DFT-PBEsol run on Nb3TaTi4 in P4/mmm, on the lattice of Nb3TaMo4 finished: bulk modulus B0 = 164 GPa
DFT-HSE06 run on In5GaP4Sb2 in No. 6 finished: calculated lowest direct bandgap = 0.266 eV
DFT-PBEsol run on CaReF6 in R-3, -2.4% uniaxial strain along [0001] (remark: doubtful: the cell may not be fully relaxed) finished: calculated band gap Eg = 1.6 eV
DFT-PBEsol run on CuAgAl2S3Te in Pm finished: calculated band gap Eg = 0.2 eV